Computed values

According to PET-MAD-S 1.6 (machine-learned potential), marcasite RuP₂ has a shear modulus (Hill average) of 122.0 GPa, a Young's modulus (Hill average) of 281.5 GPa, a Poisson's ratio (Hill average) of 0.153, a longitudinal speed of sound in a polycrystal of 6.954 km/s, a transverse speed of sound in a polycrystal of 4.450 km/s and an elastic Debye temperature of 595.0 K.
At the GGA-PBEsol level, Pb₂CdS₂Se in P-3m1, no. 164 shows a volume of 24.4 Å³ per atom.